HSE06 on r²SCAN geometries predicts that a Zn atom (neighbours O at 1.87, 1.91 and 1.97 Å; nearest metal Ga at 3.05 Å; 2.57 Å from the defect) at an O vacancy (charge +1; the missing O was bonded to 2 Ga and 1 Zn; nearest metals Ga at 1.9 Å, Zn at 2.6 Å, Ga at 2.9 Å, Zn at 3.1 Å and Zn at 3.2 Å) in a-InGaZnO (In:Ga:Zn = 1:1:2) (remark: a learned potential made the glass; this form is never the stable one in HSE06) has a l = 0 component of the spin population in the atom's PAW augmentation sphere of 0.004 electrons, a p contribution to the atom's net spin in its projector augmented-wave (PAW) sphere of 0.008 electrons and a d-orbital spin population in the atom's PAW sphere of 0.006 electrons.

rev-vdW-DF2 predicts that the reaction RuCp(CO)* → Ru(Cp)* + CO* on Ru(10-15) has a dTS(Ru-C), breaking bond of 2.66 Å, a ν_imag of the transition state (magnitude, slab frozen) of 144 cm-1, a net Bader charge of the adsorbate at the transition state of -0.51 e and a ΔZPE‡ (forward) of -0.03 eV.

PBEsol + Boltzmann transport predicts that melt-quenched SiC thin film on CsCl-type IrAl(110) (layer of 43 atoms per nm², mean of 2 samples, 101 Å² surface cell) (remark: the same calculation in r2SCAN missed its lab check on pure metals; a learned potential made the layer; a wider cell would probably scatter more) has a diffusivity of surface scattering, 1 - p (0 if perfectly specular) of 0.399, a ⟨Δρ·d⟩ per surface, average over current directions, thick film of 16.28 μΩ cm nm, a Δρ·d per surface, thick-film limit, I ∥ [001] of 11.82 μΩ cm nm and a Δρ·d per surface, thick-film limit, I ∥ [1-10] of 20.60 μΩ cm nm.

HISS predicts that an interstitial N2 molecule in amorphous In-Ga-Zn oxide (In:Ga:Zn = 2:1:2) (at a site beside a void where it rests at charge 0 as an N2 molecule, with N bonded to no metal, and N bonded to no metal, Fermi level at the conduction band minimum, against N2 gas) (remark: a learned potential made the glass; not checked against measurements; without dispersion; one site in one model) has a defect formation energy, q = 0 of 1.15 eV.